DFT results

Q: What does PBEsol give for the (100) surface of BaRu2O6 (Pbam) (9.0 Å film)?
A: The work function is 4.69 eV.

Task: estimate the mBEEF result for RhPt3 (R-3m).
Answer: density of states within about 0.2 eV of the Fermi level 1.703 states/eV per atom and mean Fermi velocity 3.748 10⁵ m/s

Q: What does HSE06 give for the (100) surface of Mg2HfO4 (C2/m) (15.8 Å film)?
A: The calculated smallest direct gap is 5.636 eV.

Q: What does r2SCAN+D4+SOC give for the (11-20) surface of CsRbCd2P2 (P-3m1) (11.0 Å film)?
A: The surface energy is 0.50 J/m2.

Task: estimate the r2SCAN+D3(BJ) result for neutral V_O (site 2 of 2) in α-CuP₂O₄H₄ (44-atom cell).
Answer: mean outward shift of the defect site's first shell of neighbours -0.460 Å and largest shift of a host atom 0.869 Å

Task: estimate the HSE12s result for YZnRhGe₂ (I4̄m2, #119).
Answer: density of states within about 0.2 eV of the Fermi level 0.292 states/eV per atom

Task: estimate the r2SCAN+SOC result for neutral P_Cu (site 2 of 2) in Y₂Cu₂P₃ (P1̄, #2) (28-atom cell, from the pure elements) (remark: doubtful: it includes the strain energy of another functional's geometry).
Answer: formation energy 2.50 eV

Q: What does PET-OMat-S (machine-learned potential) give for CoZn₈ (P6̄2m, #189)?
A: The volume is 14.4 Å³/atom.

Q: What does mBEEF give for YSc₂In₃Te₆ (C2/m, #12)?
A: The formation energy is -0.98 eV/atom.

Task: estimate the PET-MAD-S 1.6 (machine-learned potential) result for Ca₂Y₂Au₃ (R3̄m, #166).
Answer: bulk modulus 53 GPa

Q: What does HSE06 give for the (001) CaMn₄Ge₆ surface (I4̄2m, #121) (8.7 Å film) (remark: doubtful)?
A: The work function is 5.01 eV.

Task: estimate the PBEsol result for Ag₆Ga₄Al₂Se₉S₃ (P1, #1).
Answer: volume 23.2 Å³/atom

Q: What does r2SCAN give for the (110) PdAuSn surface (I4mm, #107) (10.0 Å film)?
A: The density of states within about 0.2 eV of the Fermi level is 0.266 states/eV per atom.

Q: What does BEEF-vdW give for Pb substituting for Ga in Nb3GaC2 (P63/mmc) (1 in 8) (remark: doubtful: it includes the strain energy of another functional's geometry)?
A: The substitution energy is 1.50 eV.

Task: estimate the HSE06 result for Rb2ZnPo2 (Ibam).
Answer: calculated widest gap near the Fermi level 1.967 eV and calculated gap between filled and empty levels 1.967 eV

Q: What does PET-OMat-S+D3(BJ) (machine-learned potential) give for ordered Mg₀.₅Hg₀.₂₅Zn₀.₂₅Se (I4̄2m, #121)?
A: The elastic constant C44 is 23.87 GPa, the Poisson's ratio (Hill average) is 0.352, the longitudinal speed of sound in a polycrystal is 3.823 km/s, the transverse speed of sound in a polycrystal is 1.825 km/s and the elastic Debye temperature is 206.8 K.

Q: What does LDA give for a neutral In vacancy in InScN2 (Pmc21) (32-atom cell, from the pure elements) (remark: doubtful: it includes the strain energy of another functional's geometry)?
A: The formation energy is 7.16 eV.

Q: What does r2SCAN give for neutral V_Rh in TiRhCo₄ (F4̄3m, #216) (24-atom cell, from the pure elements) (remark: doubtful)?
A: The formation energy is 2.97 eV.

Q: What does WC give for EuRhAl4Si2 (P4/mmm)?
A: The density of states within about 0.4 eV of the Fermi level is 0.508 states/eV per atom, the spin polarisation near the Fermi level is 50.26 % and the largest spin moment on one atom is 6.660 μB.

Q: What does r2SCAN+rVV10 give for Ca substituting for Cu in stannite Cu2CdSnS4 (I-42m) (1 in 8)?
A: The calculated widest gap near the Fermi level is 0.438 eV and the calculated gap between filled and empty levels is 0.000 eV.
As measured, undoped Cu2CdSnS4 (tetragonal, I-42m) has a band gap of 1.4 eV.

Task: estimate the PET-OMat-S (machine-learned potential) result for Mg₂BeHg₉S₆Te₆ (Cm, #8).
Answer: volume 30.1 Å³/atom

Q: What does r2SCAN+D3(BJ)-ATM give for Nb_Ti in TiVAl₂ (P4/mmm, #123) (1 in 9)?
A: The substitution energy is 0.15 eV.

Task: estimate the PET-OMat-S (machine-learned potential) result for Fe₃Pt₂Ni (C2/m, #12).
Answer: shear modulus (Hill average) 79.74 GPa, Young's modulus (Hill average) 208.4 GPa, Poisson's ratio (Hill average) 0.307, longitudinal speed of sound in a polycrystal 4.711 km/s, transverse speed of sound in a polycrystal 2.487 km/s and elastic Debye temperature 350.0 K

Task: estimate the PBEsol result for neutral Al_Si (4-fold site) in Y₂Ni₄AlSi₃ (P4̄m2, #115) (30-atom cell).
Answer: density of states within about 0.4 eV of the Fermi level 0.638 states/eV per atom